Computed values

| Formula | Symmetry | Case | Functional | E_surf [J m⁻²] |
|---|---|---|---|---|
| PtPdNi2 | #166 | (11-20) slab, 8.0 Å film | r²SCAN | 2.06 |
| TaNb3Mo | P-1 | (100) surface, 10.3 Å film | r²SCAN | 2.65 |